Simulation summary

Formula  Case  Theory  Remark  Binding energy (positive if bound) relative to a free F atom (charge +1 before and after) [eV]  Binding energy (positive if bound) relative to a free F atom (Fermi level at the CBM of amorphous InGaZnO4) [eV]
V_O with added F near the a-SiO2/a-InGaZnO4 interface (model 2)  z = 6.6 Å into amorphous InGaZnO4, with z = 0 at interface 1  hybrid DFT (HSE06)  one site in one model; not checked against measurements  6.16  5.52